Computed values

According to HSE06, interstitial H near the interface of SiO2 on relaxed Si0.25Ge0.75(001) (2.8 Å into the amorphous SiO2 from interface 2, bonded to 1 Ge at charge +1, bonded to 1 H at charge -1) (remark: one site in one model; the defect moves or rebonds away from this site; this method missed its lab check) has a trap energy E_T − E_V for the 0/-1 transition, with respect to the Si0.25Ge0.75 valence band of 0.26 eV, a (0/-1) charge transition level below the CBM of Si0.25Ge0.75 of 0.57 eV, a defect level (0/-1) above E_V of a-SiO2 of 4.65 eV and a separation between the amorphous SiO2 conduction-band edge and the 0/-1 trap level, E_C − E_t of 2.83 eV.